the aqueous cleavage of the In-P bond of InCl2(H2O)-PH2 (a cluster model of InP) by HF, 3 further explicit waters, etchant at 1 mol/L, a path on which the metal first binds the new group / r2SCAN-D4/SMD//B3LYP-D4 (remark: this method missed its lab check; the change with temperature is unreliable; the metal has fewer neighbors than in many solids, so may react far more easily than its film; the metal may hold too few waters; ωB97M-V's barriers on metals are below measured ones) / log10 of the Eyring rate per bond in s⁻¹ (80 °C, 1 mol/L of etchant) 4.2
isolated neutral Ru–Ba diatomic system, lowest electronic state found, head-on collision, by centre-of-mass energy / scalar-relativistic PBE0 (remark: not checked against measurements) / distance of closest approach (at 1 eV) 1.834 Å / distance of closest approach (at 3 eV) 1.761 Å / distance of closest approach (at 10 eV) 1.625 Å / distance of closest approach (at 30 eV) 1.443 Å / distance of closest approach (at 100 eV) 1.204 Å / distance of closest approach (at 300 eV) 0.973 Å